With r²SCAN with half a core hole, we obtain for an O atom (of a hydroxyl; neighbours Ga at 1.88 Å (which has 4 O), Ga at 1.92 Å (5 O); H at 0.981 Å; 0.98 Å from the defect) at interstitial H (charge +1; as a hydroxyl; nearest metals Ga at 2.4 Å, Ga at 2.6 Å, Ga at 2.8 Å, In at 3.1 Å and Zn at 3.1 Å) in amorphous In-Ga-Zn-O (In:Ga:Zn = 2:1:1) (broadened by 1 eV, energy scale aligned to the experimental peak of ZnO) (remark: such values missed their lab check; a learned potential made the glass) an O K-edge XANES onset energy at σ = 0.25 Mb of 535.06 eV, a spectral centroid E_c of the oxygen K-edge absorption in the range 528 to 548 eV of 540.68 eV, an energy position of peak 1 of 2 in the O K-edge X-ray absorption near-edge structure of 538.9 eV and an energy of the 2nd of 2 peaks in the O K-edge XANES of 541.3 eV.
Calculations on an O atom (neighbours Zn at 1.87 Å (which has 3 O), Zn at 1.92 Å (4 O), Zn at 1.92 Å (4 O)) in amorphous InGaZnO4 of low density (5.24 g/cm³) (defect-free, quenched sample 8, 1 eV broadening, energy scale calibrated to ZnO's measured peak) with r²SCAN with a full core hole (remark: such values missed their lab check; a learned potential made the glass) yield an O K-edge XANES onset energy at σ = 0.25 Mb of 531.22 eV, a spectral centroid E_c of the oxygen K-edge absorption in the range 528 to 548 eV of 538.28 eV, an energy position of peak 1 of 4 in the O K-edge X-ray absorption near-edge structure of 534.2 eV, an energy of the 2nd of 4 peaks in the O K-edge XANES of 537.5 eV, an O K-edge photoabsorption peak location (no. 3 of 4) of 539.1 eV and a photon energy of the 4th of 4 absorption maxima at the oxygen K edge of 545.6 eV.
With r²SCAN with a full core hole, we obtain for an O atom (of a hydroxyl; neighbours Ga at 1.90 Å (which has 4 O), Zn at 2.07 Å (5 O); H at 0.978 Å; 0.98 Å from the defect) at interstitial H (charge +1; as a hydroxyl; nearest metals Ga at 2.4 Å, Zn at 2.6 Å, Zn at 2.8 Å, Ga at 2.8 Å and In at 3.0 Å) in amorphous In-Ga-Zn-O (In:Ga:Zn = 1:1:2) (broadened by 1 eV, energy scale aligned to the experimental peak of ZnO) (remark: such values missed their lab check; a learned potential made the glass) an O K-edge XANES onset energy at σ = 0.25 Mb of 534.06 eV, a spectral centroid E_c of the oxygen K-edge absorption in the range 528 to 548 eV of 539.12 eV and an energy position E_max of the only O K-edge XAS maximum of 537.2 eV.
With r²SCAN with half a core hole, we obtain for an O atom (neighbours Ga at 1.89 Å (which has 6 O), In at 2.06 Å (5 O), In at 2.11 Å (5 O)) in amorphous In-Ga-O with In:Ga = 1:2 (pristine, quenched model 3, 1 eV broadening, energies calibrated against the measured ZnO peak) (remark: such values missed their lab check; a learned potential made the glass) an O K-edge XANES onset energy at σ = 0.25 Mb of 531.68 eV, a spectral centroid E_c of the oxygen K-edge absorption in the range 528 to 548 eV of 539.08 eV, an energy position of peak 1 of 2 in the O K-edge X-ray absorption near-edge structure of 533.2 eV and an energy of the 2nd of 2 peaks in the O K-edge XANES of 539.7 eV.
Calculations on the mean spectrum of 64 random O atoms in amorphous In-Ga-O with In:Ga = 2:1 (1 eV-broadened spectrum of the pristine material, energy-calibrated to the exp. ZnO peak) with LAK with a full core hole on r²SCAN geometries (remark: such values missed their lab check; a learned potential made the glass) yield an O K-edge XANES onset energy at σ = 0.25 Mb of 531.82 eV, a spectral centroid E_c of the oxygen K-edge absorption in the range 528 to 548 eV of 538.42 eV, an energy position of peak 1 of 2 in the O K-edge X-ray absorption near-edge structure of 533.8 eV and an energy of the 2nd of 2 peaks in the O K-edge XANES of 538.3 eV.
Calculations on an O atom (neighbours Ga at 1.83 Å (which has 4 O), Zn at 2.13 Å (6 O), In at 2.23 Å (5 O), In at 2.29 Å (6 O)) in amorphous In-Ga-Zn-O (In:Ga:Zn = 3:2:1) (pristine, quenched model 5, 1 eV broadening, energies calibrated against the measured ZnO peak) with r²SCAN with half a core hole (remark: such values missed their lab check; a learned potential made the glass) yield an O K-edge XANES onset energy at σ = 0.25 Mb of 531.95 eV, a spectral centroid E_c of the oxygen K-edge absorption in the range 528 to 548 eV of 538.59 eV, an energy position of peak 1 of 2 in the O K-edge X-ray absorption near-edge structure of 535.1 eV and an energy of the 2nd of 2 peaks in the O K-edge XANES of 536.6 eV.
With r²SCAN with a full core hole, we obtain for an O atom (neighbours Ga at 1.82 Å (which has 4 O), Ga at 1.86 Å (5 O), Ga at 2.16 Å (5 O)) in Ga2O3 in the amorphous state (quenched structure 6 without defects, reorganized into a lower-energy form, spectrum broadened by 1 eV, energy scale aligned using the measured ZnO peak) (remark: such values missed their lab check; a learned potential made the glass) an O K-edge XANES onset energy at σ = 0.25 Mb of 532.09 eV, a spectral centroid E_c of the oxygen K-edge absorption in the range 528 to 548 eV of 538.82 eV, an energy position of peak 1 of 3 in the O K-edge X-ray absorption near-edge structure of 534.5 eV, an energy of the 2nd of 3 peaks in the O K-edge XANES of 539.5 eV and an O K-edge photoabsorption peak location (no. 3 of 3) of 544.6 eV.